Q: What does r²SCAN molecular dynamics give for one impact of a neutral 25 eV Ar atom on β-phase Si3N4(0001) bearing NH2 and NH at 6.0 and 6.0 per nm², after addition of HCl at 5.3 per nm² (incident along the normal, on a line that passes 1.56 Å from Cl 2.5 Å above the top and 0.60 Å from H 0.7 Å above the top, slab at 0 K, depths below the host's highest atom, negative above it) (remark: one trajectory, not a mean)?
A: The depth of the projectile (at 1.2 fs) is -5.86 Å, the depth of the projectile (at 7.1 fs) is -5.21 Å, the depth of the projectile (at 13 fs) is -4.56 Å, the depth of the projectile (at 19 fs) is -3.93 Å, the depth of the projectile (at 25.3 fs) is -3.32 Å and the depth of the projectile (at 32.1 fs) is -2.73 Å.

Task: estimate the r²SCAN molecular dynamics result for one impact of a neutral 50 eV Ar atom on HCl-treated α-cristobalite SiO2(101), 4.9 single silanols and 2.5 added HCl per nm² (incident along the normal, on a line that passes 1.64 Å from O 0.3 Å below the top and 1.97 Å from H at the top, slab at 0 K, depths below the host's highest atom, negative above it) (remark: one trajectory, not a mean).
Answer: depth of the projectile (at 0.8 fs) -3.95 Å, depth of the projectile (at 5 fs) -3.30 Å, depth of the projectile (at 9.2 fs) -2.65 Å, depth of the projectile (at 13.4 fs) -2.00 Å, depth of the projectile (at 17.6 fs) -1.35 Å and depth of the projectile (at 21.8 fs) -0.70 Å

Q: What does r²SCAN molecular dynamics give for one impact of a neutral 75 eV Ar atom on monoclinic HfO2(-111) after fluorination to a coverage of 18.3 F/nm² (incident along the normal, aimed at a point 0.1 Å from the middle of the widest gap between the top atoms, on a line that passes 1.73 Å from F 1.0 Å above the top and 1.85 Å from F 0.3 Å above the top, slab at 0 K, depths below the host's highest atom, negative above it) (remark: one trajectory, not a mean)?
A: The depth of the projectile (at 0.7 fs) is -3.90 Å, the depth of the projectile (at 4.1 fs) is -3.25 Å, the depth of the projectile (at 7.5 fs) is -2.60 Å, the depth of the projectile (at 11 fs) is -1.95 Å, the depth of the projectile (at 14.5 fs) is -1.31 Å and the depth of the projectile (at 19.5 fs) is -0.67 Å.

Task: estimate the r²SCAN molecular dynamics result for one impact of a neutral 50 eV Ar atom on Si(100)-(2×1), with one Cl on each dimer atom (incident at 55° from the normal, on a line that passes 0.91 Å from Cl 1.9 Å above the top and 1.65 Å from Si 1.2 Å below the top, slab at 0 K, depths below the host's highest atom, negative above it) (remark: one trajectory, not a mean).
Answer: depth of the projectile (at 344.4 fs) -3.98 Å